Calculations on Hg on Cd's site at the I2 stacking fault on (0001) in CdSe in P6$_{3}$mc (defect charge of 0) with r2SCAN (VASP) (remark: not checked against measurements) yield a segregation energy (on the site nearest the fault plane, negative if bound) of -0.009 eV and a change in the fault energy per 1% of sites (of the Cd sites, estimated for a dilute random solution) of -0.2 mJ/m².
Calculations on Ta substituted for one Ti atom 2.2 Å below the TiN(100) surface with BEEF-vdW on rescaled rev-vdW-DF2 geometries (remark: the same calculation in rev-vdW-DF2 missed its lab check on pure metals; reference state: run without spin, though it may be magnetic) yield a segregation energy (from the like site 4.2 Å deep, negative if this site is favored) of 0.09 eV.
Calculations on the Ti vacancy at the top of the slip by 1/3[-12-10] on (10-10) in Ti in P6$_{3}$/mmc with PBEsol on r2SCAN geometries (remark: not checked against measurements; the defect leaves one of the sites that were tried; this method finds another magnetic state) yield a segregation energy (on the site nearest the fault plane, negative if bound) of -0.564 eV.
With PBEsol on r2SCAN geometries, we obtain for In on C's site at the intrinsic stacking fault on (111) in C in Fd$\bar{3}$m (0 charge state, its own carrier present, heavy-doping regime) (remark: not checked against measurements) a segregation energy (on the site nearest the fault plane, negative if bound) of -0.958 eV.
Calculations on Pd on Hf's site at the I2 stacking fault on (0001) in Hf in P63/mmc with PBEsol on r2SCAN geometries (remark: not checked against measurements) yield a segregation energy (on the site nearest the fault plane, negative if bound) of -0.138 eV and a segregation energy (on the lowest site near the fault, negative if bound) of -0.203 eV.
Calculations on Si/Ti-terminated Ti$_{5}$Si$_{3}$(0001) with one outermost Si atom replaced by W with rev-vdW-DF2 (remark: this method missed its lab check on pure metals; reference state: run without spin, though it may be magnetic) yield a segregation energy (from the like site 5.1 Å deep, negative if this site is favored) of -0.16 eV.
With RPBE on rescaled rev-vdW-DF2 geometries, we obtain for Ge in place of one Si atom 0.4 Å below the Sc-terminated ScSi(010) surface (axes c < a < b) (remark: the same calculation in rev-vdW-DF2 missed its lab check on pure metals; run without spin, though it may be magnetic; reference state: run without spin, though it may be magnetic) a segregation energy (from the like site 5.4 Å deep, negative if this site is favored) of -0.15 eV.
Calculations on Nb-for-Si substitution at one site in the top plane of the Si-terminated MnP-type RhSi(011) surface (lattice constants ordered b < a < c) with rev-vdW-DF2 (remark: this method missed its lab check on pure metals; reference state: a whole plane shifted sideways, so it may depend on the slab's size) yield a segregation energy (from the like site 4.2 Å deep, negative if this site is favored) of -0.17 eV.